First-principles data

L12 VNi₃ by SevenNet-l3i5 (machine-learned potential) => formation energy from the elements -0.20 eV/atom
Al4TeS3 (Cm) by PET-MAD-S 1.6+D3(BJ) (machine-learned potential) => formation energy from the elements -0.86 eV/atom
potassium silver iridium chloride K₂AgIrCl₆ (No. 164) by LDA (remark: doubtful: it includes the strain energy of another functional's geometry) => formation energy from the elements -1.22 eV/atom
InGa₃P₂As₂ (No. 6) by LAK (remark: doubtful: it includes the strain energy of another functional's geometry) => formation energy from the elements -0.45 eV/atom
V₂Pd intermetallic (No. 69) by r²SCAN => formation energy from the elements -0.16 eV/atom
ZnPbBi₂ intermetallic (No. 122) by PET-OMat-S (machine-learned potential) => formation energy from the elements 0.15 eV/atom
NaAlP₂SeS₅ (No. 1) by r2SCAN+D3(BJ) => formation energy from the elements -0.79 eV/atom
ZrSi₃CGe₃ (No. 160) by HSE => formation energy from the elements 0.01 eV/atom
Ca2PbI6 (C2/m) by LDA => formation energy from the elements -1.65 eV/atom
Au2GaSb (R3m) by MACE-MPA-0 (machine-learned potential) => formation energy from the elements -0.10 eV/atom
molybdenum rhenium silicide MoReSi (No. 189) by PET-OMAD-S (machine-learned potential) => formation energy from the elements -0.24 eV/atom
NbTa₂W₃ intermetallic (No. 164) by PET-OMat-S (machine-learned potential) => formation energy from the elements -0.06 eV/atom
titanium aluminum oxide Ti₂AlO (No. 194) by HSE (remark: doubtful: it includes the strain energy of another functional's geometry) => formation energy from the elements -1.52 eV/atom
Hg₅S₃Te₂ (No. 44) by revTPSS (remark: doubtful: it includes the strain energy of another functional's geometry) => formation energy from the elements -0.07 eV/atom
MgPd₂Ga intermetallic (No. 63) by HSE => formation energy from the elements -0.86 eV/atom
InGaPSb (No. 160) by vdW-DF3-opt2 (remark: doubtful: it includes the strain energy of another functional's geometry) => formation energy from the elements -0.10 eV/atom